Computed values

| formula | space group | system | theory | remark | substitution energy [eV] |
|---|---|---|---|---|---|
| 6R-TaSe₂ | - | zirconium on the tantalum site (site 1 of 2), on 1 of 8 sublattice sites | optB88-vdW | doubtful: it includes the strain energy of another functional's geometry | -1.58 |
| Sb₂Se₂Te | R3̄m | ruthenium on the antimony site, on 1 of 14 sublattice sites | rVV10 | doubtful | 0.68 |
| Mg₃Zn₄O₇ | Imm2 | indium on the magnesium site (site 2 of 2), on 1 of 6 sublattice sites | MS-B86bl | doubtful: it includes the strain energy of another functional's geometry | 3.47 |
| TlSbP₂S₆ | P2₁ | cadmium on the thallium site, on 1 of 4 sublattice sites | r2SCAN+rVV10 | doubtful: it includes the strain energy of another functional's geometry | 1.25 |
| RuPdP | F4̄3m | cobalt on the palladium site, on 1 of 8 sublattice sites | r²SCAN | - | 0.19 |
| alpha′-Ga₂S₃ | Cc | hafnium on the gallium site (site 2 of 2), on 1 of 12 sublattice sites | HSE06 | doubtful: it includes the strain energy of another functional's geometry | -0.30 |
| W₃MoS₃Se₅ | P3m1 | chlorine on the selenium site (site 1 of 5), on 1 of 15 sublattice sites | rev-vdW-DF2 | doubtful | 0.93 |
| In₃Ga₅Se₄S₄ | P1 | antimony on the sulfur site (site 2 of 4), on 1 of 8 sublattice sites | LDA | doubtful: it includes the strain energy of another functional's geometry | 2.17 |
| ordered Hf₀.₅Zr₀.₅Cr₂ | F4̄3m | scandium on the hafnium site, on 1 of 4 sublattice sites | HSE06 | - | 0.79 |
| Ga3AlSb4 | Pm | Cd substituting for Al, 1 in 4 | r²SCAN | - | 0.76 |
| MoIr₂Co | Cmcm | nickel on the cobalt site, on 1 of 8 sublattice sites | HSE06 | - | -0.51 |
| L12 Fe₃Pt | - | silicon on the platinum site, on 1 of 8 sublattice sites | PBEsol | - | -0.95 |